Computed values

r2SCAN shifted to the HSE06 gap gives VIrCuGa [F4̄3m] a zero-frequency electronic refractive index of 5.64, an ε_∞ of 31.8, a 589 nm refractive index of 3.03, an energy at which direct absorption first reaches 1 per micrometre of 1.12 eV, a computed offset of the absorption onset above the band gap of 0.30 eV and an energy at which direct absorption first reaches 10 per micrometre of 1.15 eV.

r2SCAN+rVV10 shifted to the HSE06 gap gives FrBiPo₂ [R3̄m] a zero-frequency electronic refractive index of 3.78, an ε_∞ of 14.3, a 589 nm refractive index of 4.63, a long-wavelength refractive-index anisotropy of 0.562, an optical birefringence at 589 nm of 0.374 and an energy at which direct absorption first reaches 1 per micrometre of 1.01 eV.

r2SCAN+U shifted to the HSE06 gap gives BaSrCrO₄ [P2₁/m] a zero-frequency electronic refractive index of 1.87, an ε_∞ of 3.49, a 589 nm refractive index of 1.91, a long-wavelength refractive-index anisotropy of 0.075, an optical birefringence at 589 nm of 0.084 and an Abbe number (ν_d) of 28.

r2SCAN shifted to the HSE06 gap gives Al₂CTe [I4̄2d] a zero-frequency electronic refractive index of 2.85, an ε_∞ of 8.11, a 589 nm refractive index of 3.08, a long-wavelength refractive-index anisotropy of 0.154, an optical birefringence at 589 nm of 0.194 and an energy at which direct absorption first reaches 1 per micrometre of 3.08 eV.

r2SCAN shifted to the HSE06 gap gives Sr3Ga10GeO20 [C2/m] a zero-frequency electronic refractive index of 1.77, an ε_∞ of 3.15, a 589 nm refractive index of 1.80, a long-wavelength refractive-index anisotropy of 0.030, an optical birefringence at 589 nm of 0.031 and an Abbe number (ν_d) of 44.

r2SCAN shifted to the HSE06 gap predicts that Ba₃PuZr₂O₉ [P3̄m1] has a zero-frequency electronic refractive index of 1.97, an ε_∞ of 3.87, a 589 nm refractive index of 2.00, a long-wavelength refractive-index anisotropy of 0.020, an optical birefringence at 589 nm of 0.023 and an Abbe number (ν_d) of 44.

r2SCAN shifted to the HSE06 gap gives AlSiO₃(OH) phase Egg a zero-frequency electronic refractive index of 1.70, an ε_∞ of 2.90, a 589 nm refractive index of 1.71, a long-wavelength refractive-index anisotropy of 0.026, an optical birefringence at 589 nm of 0.026 and an Abbe number (ν_d) of 100. Experiment gives AlSiO3(OH) (pianlinite) a refractive index of 1.539 (at 589 nm, single value).

r2SCAN shifted to the HSE06 gap + SOC predicts that PbAt₂ [R3̄m] has a zero-frequency electronic refractive index of 3.14, an ε_∞ of 9.88, a 589 nm refractive index of 3.50, a long-wavelength refractive-index anisotropy of 0.284, an optical birefringence at 589 nm of 0.208 and an energy at which direct absorption first reaches 1 per micrometre of 0.95 eV.

r2SCAN+rVV10 shifted to the HSE06 gap predicts that C₃H₄N₆O₂ [P2₁/c] has a zero-frequency electronic refractive index of 1.76, an ε_∞ of 3.08, a 589 nm refractive index of 1.80, a long-wavelength refractive-index anisotropy of 0.258, an optical birefringence at 589 nm of 0.270 and an Abbe number (ν_d) of 25.

r2SCAN+rVV10 shifted to the HSE06 gap predicts that CsTlSiSe₂S [C2/m] has a zero-frequency electronic refractive index of 2.28, an ε_∞ of 5.19, a 589 nm refractive index of 2.42, a long-wavelength refractive-index anisotropy of 0.168, an optical birefringence at 589 nm of 0.191 and an Abbe number (ν_d) of 11.

r2SCAN+rVV10 shifted to the HSE06 gap predicts that SeOCl2 [P21/c] has a zero-frequency electronic refractive index of 1.96, an ε_∞ of 3.86, a 589 nm refractive index of 2.03, a long-wavelength refractive-index anisotropy of 0.263, an optical birefringence at 589 nm of 0.297 and an Abbe number (ν_d) of 19.

r2SCAN+rVV10 shifted to the HSE06 gap predicts that C₁₅H₆BrNO₃ [P1̄] has a zero-frequency electronic refractive index of 1.98, an ε_∞ of 3.92, a 589 nm refractive index of 2.16, a long-wavelength refractive-index anisotropy of 0.677, an optical birefringence at 589 nm of 0.915 and an energy at which direct absorption first reaches 1 per micrometre of 2.68 eV.

r2SCAN+rVV10 shifted to the HSE06 gap gives PbAm3I8 [P3m1] a zero-frequency electronic refractive index of 2.28, an ε_∞ of 5.18, a 589 nm refractive index of 2.31, a long-wavelength refractive-index anisotropy of 0.196, an optical birefringence at 589 nm of 0.041 and an energy at which direct absorption first reaches 1 per micrometre of 1.74 eV.

r2SCAN+U shifted to the HSE06 gap predicts that FeTi₂O₂(PO₄)₂ [P2₁/c] has a zero-frequency electronic refractive index of 1.95, an ε_∞ of 3.81, a 589 nm refractive index of 2.02, a long-wavelength refractive-index anisotropy of 0.196, an optical birefringence at 589 nm of 0.222 and an energy at which direct absorption first reaches 1 per micrometre of 2.72 eV.

r2SCAN+rVV10 shifted to the HSE06 gap gives PdO2 [R-3m] a zero-frequency electronic refractive index of 2.89, an ε_∞ of 8.35, a 589 nm refractive index of 3.16, a long-wavelength refractive-index anisotropy of 0.673, an optical birefringence at 589 nm of 0.771 and an Abbe number (ν_d) of 8.6.

r2SCAN+rVV10 shifted to the HSE06 gap gives Cs₂(SH)Cl [P4/nmm] a zero-frequency electronic refractive index of 1.75, an ε_∞ of 3.07, a 589 nm refractive index of 1.78, a long-wavelength refractive-index anisotropy of 0.034, an optical birefringence at 589 nm of 0.035 and an Abbe number (ν_d) of 37.

r2SCAN+rVV10 shifted to the HSE06 gap gives AgAuCl₆ [C2/m] a zero-frequency electronic refractive index of 2.23, an ε_∞ of 4.97, a 589 nm refractive index of 2.63, a long-wavelength refractive-index anisotropy of 0.543, an optical birefringence at 589 nm of 1.212 and an energy at which direct absorption first reaches 1 per micrometre of 2.42 eV.

r2SCAN shifted to the HSE06 gap predicts that CaCu₂GeSe₄ [I4̄2m] has a zero-frequency electronic refractive index of 2.70, an ε_∞ of 7.30, a 589 nm refractive index of 3.19, a long-wavelength refractive-index anisotropy of 0.017, an optical birefringence at 589 nm of 0.054 and an energy at which direct absorption first reaches 1 per micrometre of 1.88 eV.

r2SCAN+rVV10 shifted to the HSE06 gap predicts that C₁₅H₁₆AgN₃O₃S [P1̄] has a zero-frequency electronic refractive index of 1.83, an ε_∞ of 3.33, a 589 nm refractive index of 1.89, a long-wavelength refractive-index anisotropy of 0.417, an optical birefringence at 589 nm of 0.486 and an Abbe number (ν_d) of 17.

r2SCAN+U shifted to the HSE06 gap predicts that CaNi(SeO₄)₂ [R3̄] has a zero-frequency electronic refractive index of 1.84, an ε_∞ of 3.40, a 589 nm refractive index of 1.87, a long-wavelength refractive-index anisotropy of 0.054, an optical birefringence at 589 nm of 0.058 and an Abbe number (ν_d) of 45.

r2SCAN shifted to the HSE06 gap gives NaYVO₄F [C2/m] a zero-frequency electronic refractive index of 1.87, an ε_∞ of 3.50, a 589 nm refractive index of 1.91, a long-wavelength refractive-index anisotropy of 0.048, an optical birefringence at 589 nm of 0.052 and an Abbe number (ν_d) of 31.

r2SCAN+rVV10 shifted to the HSE06 gap predicts that TcC4H6S4 [C2/m] has a zero-frequency electronic refractive index of 2.31, an ε_∞ of 5.34, a 589 nm refractive index of 2.56, a long-wavelength refractive-index anisotropy of 0.703, an optical birefringence at 589 nm of 1.112 and an energy at which direct absorption first reaches 1 per micrometre of 2.61 eV.

r2SCAN+rVV10 shifted to the HSE06 gap predicts that NbN2F5 [Imm2] has a zero-frequency electronic refractive index of 1.52, an ε_∞ of 2.30, a 589 nm refractive index of 1.53, a long-wavelength refractive-index anisotropy of 0.165, an optical birefringence at 589 nm of 0.174 and an Abbe number (ν_d) of 54.

r2SCAN+rVV10 shifted to the HSE06 gap gives Tl₃Pb₂NpS₆ [C2/m] a zero-frequency electronic refractive index of 3.09, an ε_∞ of 9.54, a 589 nm refractive index of 3.13, a long-wavelength refractive-index anisotropy of 0.163, an optical birefringence at 589 nm of 0.432 and an energy at which direct absorption first reaches 1 per micrometre of 1.41 eV.

r2SCAN shifted to the HSE06 gap predicts that EuSc(BO3)2 [R-3] has a zero-frequency electronic refractive index of 1.83, an ε_∞ of 3.35, a 589 nm refractive index of 1.89, a long-wavelength refractive-index anisotropy of 0.117, an optical birefringence at 589 nm of 0.153 and an Abbe number (ν_d) of 14.

r2SCAN+rVV10 shifted to the HSE06 gap predicts that CdSnGe2Cl8 [P-1] has a zero-frequency electronic refractive index of 2.07, an ε_∞ of 4.27, a 589 nm refractive index of 2.16, a long-wavelength refractive-index anisotropy of 0.059, an optical birefringence at 589 nm of 0.068 and an Abbe number (ν_d) of 16.

r2SCAN+rVV10 shifted to the HSE06 gap gives C₁₁H₁₂N₄O [P1̄] a zero-frequency electronic refractive index of 1.78, an ε_∞ of 3.15, a 589 nm refractive index of 1.83, a long-wavelength refractive-index anisotropy of 0.379, an optical birefringence at 589 nm of 0.450 and an Abbe number (ν_d) of 20.

r2SCAN shifted to the HSE06 gap gives SrSeO4 [I41/a] a zero-frequency electronic refractive index of 1.74, an ε_∞ of 3.01, a 589 nm refractive index of 1.75, a long-wavelength refractive-index anisotropy of 0.023, an optical birefringence at 589 nm of 0.024 and an Abbe number (ν_d) of 58.

r2SCAN shifted to the HSE06 gap predicts that Tl₃BO₃ [P6₃/m] has a zero-frequency electronic refractive index of 2.33, an ε_∞ of 5.42, a 589 nm refractive index of 2.55, a long-wavelength refractive-index anisotropy of 0.058, an optical birefringence at 589 nm of 0.123 and an energy at which direct absorption first reaches 1 per micrometre of 2.45 eV.

r2SCAN+U+rVV10 shifted to the HSE06 gap gives CrF₃ [C2/m] a zero-frequency electronic refractive index of 1.56, an ε_∞ of 2.44, a 589 nm refractive index of 1.58, a long-wavelength refractive-index anisotropy of 0.078, an optical birefringence at 589 nm of 0.082 and an Abbe number (ν_d) of 56. As measured, CrF3 (R-3c) has a refractive index of 1.568 (at 589 nm, in the basal plane).

r2SCAN shifted to the HSE06 gap predicts that Na₃CoH₆ [Pnma] has a zero-frequency electronic refractive index of 1.71, an ε_∞ of 2.91, a 589 nm refractive index of 1.74, a long-wavelength refractive-index anisotropy of 0.015, an optical birefringence at 589 nm of 0.018 and an Abbe number (ν_d) of 31.

r2SCAN shifted to the HSE06 gap predicts that Sr₆YGa(BO₃)₆ [R3̄] has a zero-frequency electronic refractive index of 1.72, an ε_∞ of 2.96, a 589 nm refractive index of 1.74, a long-wavelength refractive-index anisotropy of 0.008, an optical birefringence at 589 nm of 0.009 and an Abbe number (ν_d) of 65.